crystal & case & functional & remark & result \\
\hline
two-step Ru(C$_6$H$_6$)(1,3-CHD) → CH$_3$OH dosing sequence for thermal atomic layer deposition of Ru on the (0001) face of Ru & doses: 10 Pa for 2 s then 100 Pa for 10 s, with 5 s purges, chd: 1,3-cyclohexadiene & a mean-field microkinetic model on optB88-vdW//rev-vdW-DF2 (worse than guessing on published processes) & this model missed its lab check; the model has no sink for the precursor's carbon, so any that stays limits growth; no growth of Ru, with solid C favoured; that may be false, as this functional puts deposition too far uphill & net Ru growth per cycle (100 °C) 0.00 atoms/nm²; net Ru growth per cycle (200 °C) 0.00 atoms/nm²; net Ru growth per cycle (300 °C) 0.00 atoms/nm²; net Ru growth per cycle (400 °C) 0.00 atoms/nm² \\
otherwise bromine-covered silicon (001)-(2×1) surface & reaction Ge2H6(g) → GeH3* + GeH3* (dissociative adsorption) at the two atoms of one dimer (bare Si and bare Si), 2.36 nm² surface cell & transition-state theory on rev-vdW-DF2//r2SCAN+rVV10 & r2SCAN+rVV10 missed its lab check on barriers; a lower path may exist & log10 of the rate constant of crossing the barrier in s⁻¹ (from the adsorbed state, 800 °C) 9.2; log10 of the rate constant of crossing the barrier in s⁻¹ (from the adsorbed state, 1000 °C) 9.6 \\
F occupying the oxygen site in amorphous 2:1:1 In-Ga-Zn oxide & O site with bonds to Ga (1.83, 1.84 Å) and Zn (2.03 Å) before defect formation, ε$_F$ at the CBM, μ = ½E(F$_2$) and ½E(O$_2$) & HSE06 (relaxed in HSE06) & a learned potential made the glass; not checked against measurements; one site in one model & formation energy (charge +1) -0.95 eV \\
Al$_2$O$_3$-covered Al$_{0.25}$Ga$_{0.75}$N(0001) & Al atom (bonded to 2 O at 1.79 to 1.94 Å and 2 N at 1.87 to 1.89 Å; 2.0 Å from the defect's centre; 0.8 Å into the Al0.25Ga0.75N from the interface at the Ga face (0001) of Al0.25Ga0.75N) at an N vacancy (charge +3; 1.5 Å into the Al0.25Ga0.75N from the interface at the Ga face (0001) of Al0.25Ga0.75N) in a stack & HSE06 ΔSCF & atoms' shifts narrowly missed their lab check; one small model of the interface; the glass has partly ordered; includes a wider rearrangement of the stack; atoms move off their sites; the frozen core made Al's shifts 12% off in test molecules; not converged with the cell's size & core-level Al 2p binding-energy shift (relative to the mean line inside the Al0.25Ga0.75N without the defect) 1.79 eV \\